DFT results

| Formula | System | Theory | Remark | Result |
|---|---|---|---|---|
| SbCl$_2$⁻ + NCO dissociation channel of gas-phase SbCl$_2$(NCO)⁻ | - | ωB97M-V//ωB97X-D3(BJ) | not checked against measurements; a ground state's spin is unsure | dissociation energy at 0 K 3.38 eV |
| bare TiN(100) surface | inhibitor layer of pyrrole (bound by pyrrole → C4H4N* + ½ H2), slab cell with a surface area of 1.78 nm² | RPBE//r2SCAN+rVV10 | r2SCAN+rVV10 missed its lab check on layers' densities and losses | reaction energy per added molecule from 0 to 0.6 per nm² -0.07 eV; reaction energy per added molecule from 0.6 to 1.1 per nm² -0.08 eV; reaction energy per added molecule from 1.1 to 1.7 per nm² -0.01 eV; reaction energy per added molecule from 1.7 to 2.2 per nm² 0.04 eV; reaction energy per added molecule from 2.2 to 3.4 per nm² 0.16 eV; reaction energy per added molecule from 3.4 to 3.9 per nm² 0.60 eV |
| Si(111), with one H on each top Si atom | etch step (*Si)3SiF + H2O(g) → (*Si)2SiF(OH) + *SiH (H2O breaking the Si-Si back bond), 1.15 nm² cell | RPBE//r2SCAN+rVV10 | r2SCAN+rVV10 missed its lab check on barriers | activation barrier relative to the adsorbed state 1.99 eV; transition-state energy vs. reactants at infinite separation 1.99 eV; reverse activation barrier, E$_a$,rev 1.59 eV |
| gaseous SiHBr3 | name: tribromosilane | ωB97M-V//ωB97X-D3(BJ) | - | energy of the relaxed cation relative to the cation at the neutral geometry -0.51 eV |